1. MoTi4 (I4/m, #87), (110) surface, 10.1 Å thick film: HSEsol average DOS within approximately ±0.2 eV of the Fermi level 0.984 states/eV per atom
2. Cu3Na3P2Se2S6 (P1, #1): PET-OMat-S+D3(BJ) (machine-learned potential) speed of sound (shear waves, polycrystal) 2.085 km s⁻¹, ΘD (elastic) 256.6 K